Simulation summary

[RPBE] CoSi2 (No. 225), Al_Co defect (remark: not checked against measurements): formation energy above that of the most favorable Al site, at the Co-rich extreme where the formation energy of a native defect falls to zero = 1.75 eV, formation energy above that of the most favorable Al site, at the Si-rich extreme where the formation energy of a native defect falls to zero = 0.39 eV, formation energy relative to the most stable Al site, at the midpoint of the chemical potential range = 1.07 eV
[DFT-r2SCAN] NiSi (Pnma), Al on Si's site (remark: not checked against measurements): formation energy above that of the most favorable Al site, at the Ni-rich extreme where the formation energy of a native defect falls to zero = 0.00 eV, formation energy above that of the most favorable Al site, at the Si-rich extreme where the formation energy of a native defect falls to zero = 0.49 eV, formation energy relative to the most stable Al site, at the midpoint of the chemical potential range = 0.00 eV